Simulation summary

We ran r2SCAN+rVV10 with HSE06 band edges on a vacancy on the Sn sublattice in ordered CdSnSb₀.₅P₁.₅ (space group C2, #5) (Δμ at the growth limit of lowest defect ΔHf) and found that its formation energy E_f of the defect with charge +2 for a Fermi level at the top of the valence band is 1.64 eV, its formation energy E_f of the defect with charge +1 for a Fermi level at the top of the valence band is 1.79 eV, its formation energy E_f of the defect with charge 0 for a Fermi level at the top of the valence band is 1.17 eV, its formation energy E_f of the defect with charge -1 for a Fermi level at the top of the valence band is 2.45 eV and its formation energy E_f of the defect with charge -2 for a Fermi level at the top of the valence band is 3.42 eV.